## BaCuN (No. 2)
r2SCAN results
lattice constant a: 5.577 Å
lattice constant b: 7.717 Å
lattice constant c: 9.494 Å

## Fe2CrMn (No. 71)
PBEsol results
density of states within about 0.4 eV of the Fermi level: 1.179 states/eV per atom
spin polarisation near the Fermi level: 42.82 %
shear modulus (Hill average): 95.05 GPa
Young's modulus (Hill average): 252.8 GPa
largest spin moment on one atom: 2.162 μB
Poisson's ratio (Hill average): 0.330